First-principles data

Cs2TiBr4I2 (space group Immm) | HSE06 hybrid DFT | ΔH$_{f}$: -1.61 eV per atom
PdCu$_{4}$Mg$_{3}$Zn (space group Fmm2, no. 42) | optB86b-vdW (remark: doubtful: it includes the strain energy of another functional's geometry) | ΔH$_{f}$: -0.17 eV per atom
Ti2SbBi (space group R-3m) | optB88-vdW (remark: doubtful: it includes the strain energy of another functional's geometry) | ΔH$_{f}$: -0.18 eV per atom
TaPd$_{2}$Cu (space group I4/mmm, no. 139) | RPA@r2SCAN (remark: doubtful: it includes the strain energy of another functional's geometry) | ΔH$_{f}$: -0.35 eV per atom
C$_{6}$H$_{5}$ClN$_{2}$ (space group P-1, no. 2) | r2SCAN+D4 | ΔH$_{f}$: -0.08 eV per atom
InPd$_{4}$BiSb$_{2}$ (space group Cm, no. 8), ordered, space group Cm | r2SCAN meta-GGA | ΔH$_{f}$: -0.43 eV per atom
Ta2IrGe2 (space group P4/mbm) | vdW-DF-cx (remark: doubtful: it includes the strain energy of another functional's geometry) | ΔH$_{f}$: -0.22 eV per atom
Sr$_{2}$Cu$_{2}$BiSb (space group P-4m2, no. 115) | SevenNet-0 (machine-learned potential) | ΔH$_{f}$: -0.50 eV per atom
Sr2HfBiO6 (space group P21/c) | r2SCAN meta-GGA | ΔH$_{f}$: -2.83 eV per atom
CuSn$_{3}$O$_{4}$ (space group I4mm, no. 107) | rVV10 (remark: not the ground state) | ΔH$_{f}$: -1.19 eV per atom
Sr$_{2}$ZrSnO$_{6}$ (space group P4/mmm, no. 123) | MACE-MPA-0 (machine-learned potential) | ΔH$_{f}$: -2.85 eV per atom
RuSn$_{4}$ (space group P3$_{1}$21, no. 152) | HSE06 hybrid DFT | ΔH$_{f}$: -0.14 eV per atom
K$_{2}$CdGeTe$_{4}$ (space group I-42m, no. 121) | HSE06 hybrid DFT | ΔH$_{f}$: -0.70 eV per atom
Au$_{2}$AsPS$_{8}$ (space group P-4, no. 81) | HSE06 hybrid DFT (remark: doubtful: it includes the strain energy of another functional's geometry) | ΔH$_{f}$: 0.08 eV per atom
Pb2CdSn3S6 (space group C2/m) | r2SCAN-L (remark: doubtful: it includes the strain energy of another functional's geometry) | ΔH$_{f}$: -0.56 eV per atom
Rb2IrCl2Br4 (space group I4/mmm) | BLYP (remark: doubtful: it includes the strain energy of another functional's geometry) | ΔH$_{f}$: -1.23 eV per atom